HSE06 hybrid DFT gives nitrogen substituting for oxygen in amorphous gallium zinc oxide with Ga:Zn = 5:1 (O site, originally CN = 3 with r(O–Ga) = 1.85, 1.85, 1.89 Å) (remark: a learned potential made the glass; not checked against measurements, and a related check on crystals missed; a single hole may be bound too weakly; one site in one model) an effective correlation energy U of -1.15 eV.

rev-vdW-DF2 gives the band of the symmetric Al-O stretch of O bonded to two Al and Hf (mixed with the Hf-O stretch of O bonded to two Al and Hf; skeletal bend at Al bonded to six O; one mode per cell) at the reacting site after the step O-H* + Hf(OMe)4 → O-Hf(OMe)3* + MeOH on OH-terminated α-Al2O3(0001) with 15.3 bridging OH nm⁻² (supercell cross-section 1.4 nm²) (remark: such values missed their lab check in r2SCAN+rVV10; the product may have lower forms; less sure, as it couples to atoms that were held) a harmonic wavenumber of 749 cm-1.

r2SCAN meta-GGA predicts that a Ga atom (neighbours O at 1.80, 1.85 and 1.90 Å; H at 1.60 Å; nearest metal In at 2.95 Å; 1.6 Å from the defect) at an O vacancy holding one H (charge -1; as H on metal; the missing O was bonded to 2 In and 1 Ga; nearest metals Ga at 2.1 Å, Ga at 2.3 Å, In at 2.6 Å, In at 2.8 Å and In at 3.5 Å) in InGaZnO4 in the amorphous phase (remark: such values missed their lab check; a learned potential made the glass; it may ionize in a larger cell; metals trap two of the electrons, and in HSE06 such forms are almost never as stable as charge +1) has a quadrupole coupling C_Q of ⁷¹Ga of 21.8 MHz and a field-gradient asymmetry η of 0.82.

ωB97M-V//ωB97X-D3(BJ) predicts that electron attachment to an isolated V(NH2)2 molecule with dissociation into neutral V(NH2) and the NH2⁻ anion (remark: not checked against measurements) has a thermochemical threshold energy at 0 K of 3.06 eV.

CCSD(T)//ωB97X-D3(BJ) gives the reaction Bi(OH)2(g) + e⁻ → Bi(OH)⁺(g) + OH⁻(g) + e⁻ (remark: not checked against measurements) a thermochemical threshold energy at 0 K of 8.71 eV.

optB88-vdW on rev-vdW-DF2 geometries gives an ordered monolayer of the phosphonic acid C4H11O3P (R-PO(OH)2 → RPO3* + H2, R = butyl) on bare W(110) (3.54 molecules per nm², 1 per cell) (remark: not checked against measurements) a reaction energy per molecule (from the uncoated surface and the gas, negative if favourable) of -3.85 eV.

r2SCAN + T-matrix and Boltzmann transport predicts that silver at the aluminum position in wurtzite aluminum nitride (charge state -2, free-carrier scattering neglected, defect concentration 1 × 10²⁰ cm⁻³, directionally averaged) (remark: this method missed its lab check on dopants that give free carriers; the defect's scattering is probably a little low) has a reduction of the lattice thermal conductivity at 300 K of 66 % and an added thermal resistivity at 300 K of 5.6 m K/kW.

RPBE + a Boltzmann size-effect model gives Li2AuGa [F-43m] (averaged over orientations, single crystal with fully diffuse surfaces) (remark: not checked against measurements; its bulk resistivity comes from a calculation that missed its lab check) a thin-film resistivity at 295 K (5 nm thick) of 19.6 μΩ cm, a thin-film resistivity at 295 K (10 nm thick) of 15.2 μΩ cm, a thin-film resistivity at 295 K (20 nm thick) of 12.9 μΩ cm and a thin-film resistivity at 295 K (50 nm thick) of 11.5 μΩ cm.

RPBE predicts that a vacant Al site on the Al–Au-terminated (10-1) surface of the P21/m phase of AuAl (most stable ideal bulk termination, β = 92° cell setting) (remark: not checked against measurements; a lower form of the defect may exist; may depend on the cell's size; this ideal face wouldn't be stable in equilibrium) has an effective formation energy (against the bulk, stoichiometric crystal at 300 °C) of 0.58 eV.

PBEsol on HSE06 geometries predicts that the nitrogen interstitial in ordered Hf0.5Zr0.5O2 [Pc, no. 7] (polar orthorhombic phase, Hf and Zr in alternate (001) planes, charge +2, spin 1/2, about C1 symmetry, nucleus: Zr with 6 O at 2.06 to 2.25 Å and 1 N at 2.16 Å, 2.16 Å from the atom with the most spin) has a quadrupole coupling eQVzz/h of ⁹¹Zr of -39.0 MHz and a net spin on the atom (in its Voronoi cell) of 0.000 electrons.

ωB97M-V//ωB97X-D3(BJ) predicts that the gas-phase protolysis Cu(acac)2 + HI → Cu(acac)I + Hacac (Hacac: acetylacetone (enol), acac: acetylacetonate) (remark: this method missed its lab check on activation energies) has an activation enthalpy at 298 K (from separated reactants, doublet path) of -4.5 kJ/mol.

r2SCAN+rVV10 predicts that a Cl atom (bonded to Mo, and to Cu of the surface; one of 2 alike) of intact adsorbed MoOCl4 on clean Cu(111) (areal coverage of 1.14 per square nanometer) (remark: at best metastable, as a reacted form is lower) has a bond length Cl-Mo of 2.41 Å, a bond length Cl-Cu (to the surface) of 2.35 Å and a height above the adsorbate-free surface's top heavy atom of 2.4 Å.

RPBE//rev-vdW-DF2 predicts that H atom transfer from adsorbed NH3 to the Al-terminated RuAl(100) surface, leaving NH2* has an activation barrier from the adsorbed reactant of 1.11 eV and an energy of the transition state relative to the gas-phase reactant of 0.54 eV.

HSE06 hybrid DFT predicts that B-substituted wurtzite AlN (20.8% cation-site substitution) (fully relaxed, single Al38B10N48 SQS) (remark: the same calculation in r2SCAN+rVV10 missed its lab check) has an optical permittivity perpendicular to c of 4.29 and an optical permittivity along c of 4.46.

GGA-PBEsol predicts that diffusion of the Mo vacancy along the coincidence interface of tetragonal MoSi2(110) with Ru(0001) (coincidence lattice with 7:19 surface cells, θ = 4.2°, ε(Ru) = 1.6%, 1.3%) (remark: the same calculation in r2SCAN missed its lab check; an idealized interface) has a segregation energy from the same defect in bulk MoSi2 (negative if bound) of -1.53 eV.

HISS predicts that F on O's site in HfO2 [Pca21] (on the O site with 3 Hf neighbours at a mean 2.10 Å, net spin 0 μB at charge +1 and 1 μB at charge 0) (remark: one charge is never the lowest (negative U); from an extrapolated curve; such barriers missed their lab check, and real ones can be far lower) has a classical capture barrier from the configuration-coordinate curves (electron capture at charge +1) of 0.06 eV and a Marcus capture barrier (electron capture at charge +1) of 0.08 eV.